Calculated properties

## wurtzite GaN [P63mc], Mg on Ga's site next to P on N's site, charge 0, spin 1/2, about C3v symmetry, nucleus: Ga with 3 N at 1.92 to 1.95 Å and 1 P at 2.23 Å, 2.23 Å from the atom with the most spin, mean of 3 alike
r²SCAN on HSE06 geometries results
remark: the isotropic part lacks core polarization; in a test radical the isotropic part was over 25% off the all-electron value
isotropic ⁶⁹Ga hyperfine coupling a: -45.1 MHz
axial ⁶⁹Ga hyperfine coupling b (A∥ = a + 2b): 2.67 MHz